DFT results

When CaGd2ThS6 (Pmn21, no. 31) is calculated with r2SCAN (remark: the magnetic order is undecided), the largest atomic moment is 6.98 μB, the magnetisation is 0.00 T and the lead of parallel spins over the best other order is -2 meV per magnetic atom. We ran r2SCAN on MgTi3O6 (R3, no. 146) and found that its largest atomic moment is 0.50 μB, its magnetisation is 0.23 T and its lead of parallel spins over the best other order is 16 meV per magnetic atom. We ran r2SCAN on W3Tc7CoSi5 (R3m, no. 160) and found that its largest atomic moment is 1.06 μB, its magnetisation is 0.02 T, its size of the spin polarisation at Fermi level is 16 % and its lead of parallel spins over the best other order is 20 meV per magnetic atom. We ran r2SCAN on Sc2Ru3Si (R-3m) (remark: the magnetic order is undecided) and found that its largest atomic moment is 0.31 μB, its magnetisation is 0.00 T, its size of the spin polarisation at Fermi level is 0.00 % and its lead of parallel spins over the best other order is -3.6 meV per magnetic atom.